DFT results

Gd-substituted wurtzite Al₀.₈₃Sc₀.₁₇N (2.08% cation-site substitution), zero stress, one Al₃₉Sc₈GdN₄₈ special quasirandom structure (SQS), single-domain by HSE06 hybrid DFT (remark: not checked against measurements) => stress-form piezoelectric constant (e33) 1.95 C/m2, stress-form piezoelectric constant (e31) -0.66 C/m2, stress-form piezoelectric constant (e15) -0.31 C/m2, substrate-clamped piezoelectric coefficient (e31,f) -1.54 C/m2
Y-doped polar orthorhombic Hf₀.₅Zr₀.₅O₂ (Pca2₁) with Y on 12.5% of cation sites and charge-compensating vacancies on 3.12% of O sites, (111) film with ε_xx = ε_yy = 0% in the film plane, one quasirandom Hf₁₄Zr₁₄Y₄O₆₂ supercell, monodomain, index 1 for the long axis, index 3 for the polarization direction relative to fluorite by r2SCAN+rVV10 (remark: not checked against measurements) => stress-form piezoelectric constant (e33) -0.62 C/m2, stress-form piezoelectric constant (e31) 0.06 C/m2, stress-form piezoelectric constant (e32) -1.05 C/m2, stress-form piezoelectric constant (e15) 0.24 C/m2, stress-form piezoelectric constant (e24) 0.75 C/m2
hexagonal wurtzite Al₀.₇₅Sc₀.₂₅N with a cation-site Ca fraction of 2.08% and an anion-site O fraction of 2.08%, zero stress, one Al₃₅Sc₁₂CaN₄₇O special quasirandom structure (SQS), single-domain by r2SCAN+rVV10 (remark: not checked against measurements) => stress-form piezoelectric constant (e33) 2.30 C/m2, stress-form piezoelectric constant (e31) -0.73 C/m2, stress-form piezoelectric constant (e15) -0.30 C/m2, substrate-clamped piezoelectric coefficient (e31,f) -1.96 C/m2
Pca2_1 HfO₂:Si with 3.12% Si on the cation sublattice and 3.12% uncompensated O vacancies on the O sublattice, at zero stress, single quasirandom Hf₃₁SiO₆₂ supercell without domain walls, tensor axes: 1 long axis, 3 along P (P = 0 in fluorite) by r2SCAN meta-GGA (remark: not checked against measurements) => stress-form piezoelectric constant (e33) -1.45 C/m2, stress-form piezoelectric constant (e31) -1.59 C/m2, stress-form piezoelectric constant (e32) -1.17 C/m2, stress-form piezoelectric constant (e15) -0.25 C/m2, stress-form piezoelectric constant (e24) 0.84 C/m2
wurtzite GaN doped with Mg on 6.25% of cation sites and charge-compensated by vacancies on 2.08% of the N sites, zero stress, one Ga₄₅Mg₃N₄₇ special quasirandom structure (SQS), single-domain by r2SCAN+rVV10 (remark: not checked against measurements) => stress-form piezoelectric constant (e33) 0.86 C/m2, stress-form piezoelectric constant (e31) -0.48 C/m2, stress-form piezoelectric constant (e15) -0.32 C/m2, substrate-clamped piezoelectric coefficient (e31,f) -0.71 C/m2
(Ca, Sn)-codoped w-AlN with Ca on 16.7% and Sn on 16.7% of cation sites, zero stress, one Al₃₂Ca₈Sn₈N₄₈ special quasirandom structure (SQS), single-domain by DFT-LDA (remark: not checked against measurements) => stress-form piezoelectric constant (e33) 1.52 C/m2, stress-form piezoelectric constant (e31) -0.69 C/m2, stress-form piezoelectric constant (e15) -0.42 C/m2, substrate-clamped piezoelectric coefficient (e31,f) -1.32 C/m2
polar orthorhombic (Pca21) Hf0.5Zr0.5O2, (111) film at 0% biaxial strain, one quasi-random Hf16Zr16O64 cell, single domain, axis 1 the long one and 3 along the polarization as counted from fluorite by r2SCAN+rVV10 (remark: not checked against measurements) => stress-form piezoelectric constant (e33) -1.51 C/m2, stress-form piezoelectric constant (e31) -1.60 C/m2, stress-form piezoelectric constant (e32) -1.65 C/m2, stress-form piezoelectric constant (e15) -0.24 C/m2, stress-form piezoelectric constant (e24) 0.68 C/m2
Lu/Ta co-substituted Pca2₁ Hf₀.₅Zr₀.₅O₂ (Lu on 6.25% of cation sites, Ta on 6.25% of cation sites), at zero stress, single quasirandom Hf₁₄Zr₁₄Lu₂Ta₂O₆₄ supercell without domain walls, tensor axes: 1 long axis, 3 along P (P = 0 in fluorite) by HSE06 hybrid DFT (remark: not checked against measurements) => stress-form piezoelectric constant (e33) -1.33 C/m2, stress-form piezoelectric constant (e31) -2.03 C/m2, stress-form piezoelectric constant (e32) -1.56 C/m2, stress-form piezoelectric constant (e15) -0.32 C/m2, stress-form piezoelectric constant (e24) 0.60 C/m2
(Mg, Zr)-codoped w-AlN with Mg on 16.7% and Zr on 16.7% of cation sites, zero stress, one Al₃₂Mg₈Zr₈N₄₈ special quasirandom structure (SQS), single-domain by r2SCAN+rVV10 (remark: not checked against measurements) => stress-form piezoelectric constant (e33) 2.37 C/m2, stress-form piezoelectric constant (e31) -0.70 C/m2, stress-form piezoelectric constant (e15) -0.31 C/m2, substrate-clamped piezoelectric coefficient (e31,f) -1.93 C/m2
Pca2_1 Hf₀.₅Zr₀.₅O₂:Si with 3.12% Si on the cation sublattice and 3.12% uncompensated O vacancies on the O sublattice, at zero stress, single quasirandom Zr₁₆Hf₁₅SiO₆₂ supercell without domain walls, tensor axes: 1 long axis, 3 along P (P = 0 in fluorite) by DFT-LDA (remark: not checked against measurements) => stress-form piezoelectric constant (e33) -1.39 C/m2, stress-form piezoelectric constant (e31) -1.17 C/m2, stress-form piezoelectric constant (e32) -1.57 C/m2, stress-form piezoelectric constant (e15) -0.09 C/m2, stress-form piezoelectric constant (e24) 0.67 C/m2
wurtzite GaN with La on 8.33% of the cation sites, (0001) film at -2% biaxial strain, one quasi-random Ga44La4N48 cell, single domain by DFT-LDA (remark: not checked against measurements) => stress-form piezoelectric constant (e33) 0.73 C/m2, stress-form piezoelectric constant (e31) -0.69 C/m2, stress-form piezoelectric constant (e15) -0.52 C/m2, substrate-clamped piezoelectric coefficient (e31,f) -0.93 C/m2
polar Pca2₁ HfO₂ with cation-site Al and anion-site F fractions of 12.5% and 6.25% respectively, at zero stress, single quasirandom Hf₂₈Al₄O₆₀F₄ supercell without domain walls, tensor axes: 1 long axis, 3 along P (P = 0 in fluorite) by r2SCAN meta-GGA (remark: not checked against measurements; a more distorted form of the stress-free polar phase is lower) => stress-form piezoelectric constant (e33) -1.90 C/m2, stress-form piezoelectric constant (e31) -3.57 C/m2, stress-form piezoelectric constant (e32) -1.91 C/m2, stress-form piezoelectric constant (e15) -0.73 C/m2, stress-form piezoelectric constant (e24) 0.39 C/m2
Lu-substituted wurtzite GaN (16.7% cation-site substitution), (0001) film, -3% epitaxial strain, one Ga₄₀Lu₈N₄₈ SQS supercell, single-domain state by DFT (PBEsol) (remark: not checked against measurements) => stress-form piezoelectric constant (e33) 0.54 C/m2, stress-form piezoelectric constant (e31) -0.63 C/m2, stress-form piezoelectric constant (e15) -0.47 C/m2, substrate-clamped piezoelectric coefficient (e31,f) -0.82 C/m2
Zn-doped polar orthorhombic Hf₀.₅Zr₀.₅O₂ (Pca2₁) with Zn on 3.12% of cation sites and charge-compensating vacancies on 1.56% of O sites, (001) film with ε_xx = ε_yy = -2% in the film plane, one quasirandom Zr₁₆Hf₁₅ZnO₆₃ supercell, monodomain, index 1 for the long axis, index 3 for the polarization direction relative to fluorite by r2SCAN meta-GGA (remark: not checked against measurements) => stress-form piezoelectric constant (e33) -0.61 C/m2, stress-form piezoelectric constant (e31) -0.96 C/m2, stress-form piezoelectric constant (e32) -1.78 C/m2, stress-form piezoelectric constant (e15) -0.08 C/m2, stress-form piezoelectric constant (e24) 0.78 C/m2
polar orthorhombic (Pca21) Hf0.5Zr0.5O2 with Al on 12.5% of the cation sites and compensating vacancies on 3.12% of the O sites, (111) film at 0% biaxial strain, one quasi-random Hf14Zr14Al4O62 cell, single domain, axis 1 the long one and 3 along the polarization as counted from fluorite by r2SCAN+rVV10 (remark: not checked against measurements; the polar phase is strongly distorted; a more distorted form of the stress-free polar phase is lower; linear only in small strains) => stress-form piezoelectric constant (e33) -3.33 C/m2, stress-form piezoelectric constant (e31) -1.11 C/m2, stress-form piezoelectric constant (e32) -1.67 C/m2, stress-form piezoelectric constant (e15) 0.00 C/m2, stress-form piezoelectric constant (e24) 0.76 C/m2
wurtzite Zn0.67Mg0.33O with Y on 12.5% of the cation sites and compensating vacancies on 6.25% of the cation sites, stress-free, one quasi-random Zn23Mg16Y6O48 cell, single domain by DFT-LDA (remark: not checked against measurements) => stress-form piezoelectric constant (e33) 1.58 C/m2, stress-form piezoelectric constant (e31) -0.68 C/m2, stress-form piezoelectric constant (e15) -0.58 C/m2, substrate-clamped piezoelectric coefficient (e31,f) -1.57 C/m2
(Be, Si)-codoped w-AlN with Be on 12.5% and Si on 12.5% of cation sites, zero stress, one Al₃₆Be₆Si₆N₄₈ special quasirandom structure (SQS), single-domain by HSE06 hybrid DFT (remark: not checked against measurements) => stress-form piezoelectric constant (e33) 1.28 C/m2, stress-form piezoelectric constant (e31) -0.51 C/m2, stress-form piezoelectric constant (e15) -0.26 C/m2, substrate-clamped piezoelectric coefficient (e31,f) -0.88 C/m2
Sc-doped polar orthorhombic ZrO₂ (Pca2₁) with Sc on 6.25% of cation sites and charge-compensating vacancies on 1.56% of O sites, (001) film with ε_xx = ε_yy = -1% in the film plane, one quasirandom Zr₃₀Sc₂O₆₃ supercell, monodomain, index 1 for the long axis, index 3 for the polarization direction relative to fluorite by DFT-LDA (remark: not checked against measurements) => stress-form piezoelectric constant (e33) -1.28 C/m2, stress-form piezoelectric constant (e31) -0.49 C/m2, stress-form piezoelectric constant (e32) -1.63 C/m2, stress-form piezoelectric constant (e15) -0.03 C/m2, stress-form piezoelectric constant (e24) 0.86 C/m2
Ce-alloyed polar Pca2₁ Hf₀.₅Zr₀.₅O₂ with Ce on 6.25% of cation sites, (001) film with ε_xx = ε_yy = +1% in the film plane, one quasirandom Hf₁₅Zr₁₅Ce₂O₆₄ supercell, monodomain, index 1 for the long axis, index 3 for the polarization direction relative to fluorite by DFT-LDA (remark: not checked against measurements) => stress-form piezoelectric constant (e33) -1.96 C/m2, stress-form piezoelectric constant (e31) -1.59 C/m2, stress-form piezoelectric constant (e32) -1.60 C/m2, stress-form piezoelectric constant (e15) -0.24 C/m2, stress-form piezoelectric constant (e24) 0.67 C/m2
Sc-substituted wurtzite AlN (25% cation-site substitution), zero stress, one Al₃₆Sc₁₂N₄₈ special quasirandom structure (SQS), single-domain by r2SCAN+rVV10 => stress-form piezoelectric constant (e33) 2.25 C/m2, stress-form piezoelectric constant (e31) -0.72 C/m2, stress-form piezoelectric constant (e15) -0.26 C/m2, substrate-clamped piezoelectric coefficient (e31,f) -1.90 C/m2
wurtzite GaN doped with Ca on 6.25% of cation sites and charge-compensated by vacancies on 2.08% of the N sites, zero stress, one Ga₄₅Ca₃N₄₇ special quasirandom structure (SQS), single-domain by DFT (PBEsol) (remark: not checked against measurements) => stress-form piezoelectric constant (e33) 1.03 C/m2, stress-form piezoelectric constant (e31) -0.40 C/m2, stress-form piezoelectric constant (e15) -0.30 C/m2, substrate-clamped piezoelectric coefficient (e31,f) -0.69 C/m2
Ga-doped polar orthorhombic Hf₀.₅Zr₀.₅O₂ (Pca2₁) with Ga on 6.25% of cation sites and charge-compensating vacancies on 1.56% of O sites, at zero stress, single quasirandom Hf₁₅Zr₁₅Ga₂O₆₃ supercell without domain walls, tensor axes: 1 long axis, 3 along P (P = 0 in fluorite) by r2SCAN meta-GGA (remark: not checked against measurements) => stress-form piezoelectric constant (e33) -1.14 C/m2, stress-form piezoelectric constant (e31) -1.86 C/m2, stress-form piezoelectric constant (e32) -1.61 C/m2, stress-form piezoelectric constant (e15) -0.31 C/m2, stress-form piezoelectric constant (e24) 0.88 C/m2
polar orthorhombic (Pca21) ZrO2 with Al on 12.5% of the cation sites, Ti on 6.25% of the cation sites and compensating vacancies on 3.12% of the O sites, stress-free, one quasi-random Zr26Al4Ti2O62 cell, single domain, axis 1 the long one and 3 along the polarization as counted from fluorite by r2SCAN meta-GGA (remark: not checked against measurements) => stress-form piezoelectric constant (e33) -1.81 C/m2, stress-form piezoelectric constant (e31) -1.69 C/m2, stress-form piezoelectric constant (e32) -1.35 C/m2, stress-form piezoelectric constant (e15) -0.30 C/m2, stress-form piezoelectric constant (e24) 0.37 C/m2
(Mg, Zr)-codoped w-GaN with Mg on 12.5% and Zr on 12.5% of cation sites, zero stress, one Ga₃₆Mg₆Zr₆N₄₈ special quasirandom structure (SQS), single-domain by r2SCAN+rVV10 (remark: not checked against measurements) => stress-form piezoelectric constant (e33) 1.71 C/m2, stress-form piezoelectric constant (e31) -0.57 C/m2, stress-form piezoelectric constant (e15) -0.28 C/m2, substrate-clamped piezoelectric coefficient (e31,f) -1.28 C/m2